Calculated properties

compound, space group, system, theory, surface energy [J/m2]
tetragonal AgCu2VTe4, P-42m, (001) surface plane, r2SCAN+rVV10, 0.48
rhombohedral La2GeS, R-3m, (10-17) surface plane, r2SCAN+rVV10, 0.97
Hf2TaSi2, P4/mbm, (211) surface, DFT (r2SCAN), 2.33
rhombohedral CsY3Te4, R-3m, "(0001) surface plane, another cut", r2SCAN+rVV10, 0.61